Simulation summary

With r²SCAN, we obtain for FePd$_{6}$Ag$_{3}$ (P2$_{1}$/m, no. 11) a magnetization M of 0.46 μ_B/atom.

With r2SCAN+rVV10, we obtain for IrSBr (Pmmn) a conduction-band effective mass along b of 0.074 m0, an electron effective mass along a of 2.4 m0 and an effective electron mass in the c direction of 15 m0.

With r²SCAN, we obtain for La$_{6}$N$_{5}$S (C2/m, no. 12) a rigidity modulus of 58.8 GPa, a Young modulus of 151 GPa, a Poisson's ratio of 0.29, a mass density of 6.55 g/cc, a K of 118 GPa and an elastic anisotropy index Aᵁ of 0.09.

Calculations on Ag$_{2}$CrF$_{7}$ (C2/c, no. 15) with r2SCAN+U yield a m$_{h}$ at 12° to [100] of 1.7 m0, a b-axis hole effective mass of 5.5 m0 and an effective hole mass along a direction tilted 12° from the normal to the a–b plane of 7.0 m0.

With r2SCAN+U, we obtain for CsBaUO$_{4}$ (I4mm, no. 107) a magnetization M of 0.00 μ_B/atom.

With r2SCAN+U, we obtain for K$_{3}$WF$_{8}$ (Cmc2$_{1}$, no. 36) a spacing between the uppermost valence band and the next one of like spin of 0.00 eV and an energy separation between the spin-up and spin-down valence-band maxima of 1.07 eV.

With r²SCAN, we obtain for BaIrSn$_{2}$Ge (I4mm, no. 107) a free-carrier plasma energy without interband screening of 3.50 eV, a minimum Drude plasma frequency over polarization directions of 3.16 eV, a lowest plasmon energy of 13.01 eV, a plasmonic figure of merit −ε′/ε″ at 633 nm of 0.06, an absorptance averaged over the solar spectrum in the opaque limit of 44 % and a T$_{lum}$ (film thickness 10 nm) of 27 %.

With r²SCAN, we obtain for Sc$_{6}$C$_{3}$S (P2$_{1}$/m, no. 11) an interstitial electron count per f.u. of 0.64.

With r²SCAN, we obtain for Nb$_{4}$Ir$_{5}$In (P4/mmm, no. 123) a nearest-neighbour bond length d(Nb–Ir) of 2.75 Å and a nearest-neighbour bond length d(Ir–In) of 2.85 Å.

With r²SCAN, we obtain for TiNb$_{3}$Sn$_{2}$B$_{2}$ (P3m1, no. 156) a nearest-neighbour bond length d(Ti–B) of 2.22 Å, a nearest-neighbour bond length d(Nb–B) of 2.26 Å, a nearest-neighbour bond length d(Ti–Sn) of 2.96 Å and a nearest-neighbour bond length d(Nb–Sn) of 2.97 Å.

Calculations on BaBiO2Cl (Cmcm) with r²SCAN yield a Pugh ratio (K/G) of 2.02, a longitudinal sound velocity of 3.36 km/s, a transverse acoustic velocity of 1.83 km/s, an average acoustic velocity of 2.04 km/s, a θ$_{Debye}$ of 217 K and a κ$_{min}$ of 0.50 W m-1 K-1.

With r²SCAN, we obtain for Y$_{3}$MgPd$_{8}$ (R3m, no. 160) a number of 4d electrons per yttrium atom in filled states of 2.0, a barycentre of the filled part of the Y 4d band referenced to the Fermi energy of -2.67 eV, a number of 4d electrons per palladium atom in filled states of 9.3 and a barycentre of the filled part of the Pd 4d band referenced to the Fermi energy of -3.09 eV.

Calculations on K$_{2}$FePt$_{2}$O$_{6}$ (C2/m, no. 12) with r2SCAN+U shifted to the HSE06 gap yield a long-wavelength index of refraction of 2.23, a high-frequency dielectric constant ε$_{∞}$ of 4.99, a real refractive index (589 nm) of 2.36, an optical birefringence (λ → ∞) of 0.350, a 589 nm birefringence of 0.475 and a direct absorption onset at α = 1 μm⁻¹ of 1.87 eV.

With r2SCAN+U, we obtain for Cu$_{2}$Fe$_{3}$Sb(PO$_{4}$)$_{6}$ (P1, no. 1) a principal EFG component V$_{zz}$ at the Sb site of -3.33 ×10²¹ V/m², a η$_{Q}$(Sb) of 0.41, a magnitude of e²qQ/h at the Sb site of 43.7 MHz and a highest pure quadrupole resonance frequency of antimony of 12.7 MHz.

Calculations on CaAg6Cl8 (P-3) with r2SCAN+rVV10 yield an energy above hull (E$_{hull}$) of 51 meV atom⁻¹, a cohesive energy per atom of 3.16 eV atom⁻¹ and a mass density of 4.78 g/cc.

Calculations on MgCuIn$_{2}$ (Cmcm, no. 63) with r²SCAN yield a magnitude of e²qQ/h at the Cu site of 2.65 MHz, a highest pure quadrupole resonance frequency of copper of 1.46 MHz, a principal EFG component V$_{zz}$ at the In site of 3.70 ×10²¹ V/m², a η$_{Q}$(In) of 0.62, a magnitude of e²qQ/h at the In site of 69.0 MHz and a highest pure quadrupole resonance frequency of indium of 11.1 MHz.

With r²SCAN, we obtain for MgHfCoIr (F$\bar{4}$3m, no. 216) a nearest-neighbour bond length d(Hf–Co) of 2.72 Å, a nearest-neighbour bond length d(Mg–Co) of 2.72 Å and a nearest-neighbour bond length d(Mg–Ir) of 2.72 Å.

Calculations on Sc$_{3}$Ir$_{4}$P$_{4}$ (Immm, no. 71) with r²SCAN yield a D(E$_{F}$) of 0.32 per eV per atom.

Calculations on CsAg2Hg2F7 (I4/mmm) with r²SCAN yield a cell volume per atom of 17.9 A^3/atom.

Calculations on YbPdAl (Pnma) with r²SCAN yield a rigidity modulus of 32.2 GPa, a Young modulus of 86.2 GPa, a Poisson's ratio of 0.34, a mass density of 8.65 g/cc, a K of 87.8 GPa and an elastic anisotropy index Aᵁ of 0.54.

Calculations on AgNbS$_{2}$ (P6$_{3}$/mmc, no. 194) with HSE yield a calculated bandgap of 0.10 eV.

Calculations on the 119Sn Mössbauer resonance in Li$_{2}$PaSnCl$_{8}$ (P$\bar{1}$, no. 2) with r2SCAN+rVV10 yield a δ(Sn) relative to CaSnO$_{3}$ or SnO$_{2}$ of 4.34 mm/s, a ΔE$_{Q}$(Sn) of 0.85 mm/s, a principal EFG component V$_{zz}$ at the Sn site of -9.43 ×10²¹ V/m² and a η$_{Q}$(Sn) of 0.72.

With r²SCAN, we obtain for Mg$_{4}$PtGa$_{3}$ (Pmm2, no. 25) a stiffness coefficient c$_{44}$ of 58.1 GPa, a stiffness coefficient c$_{55}$ of 17.7 GPa and a stiffness coefficient c$_{66}$ of 37.1 GPa.

Calculations on Cu$_{2}$Au$_{2}$Sb (P4/mbm, no. 127) with r²SCAN yield an average volume of copper atoms by Bader partitioning of 11.4 Å³, an average volume of gold atoms by Bader partitioning of 20.0 Å³ and an average volume of antimony atoms by Bader partitioning of 21.0 Å³.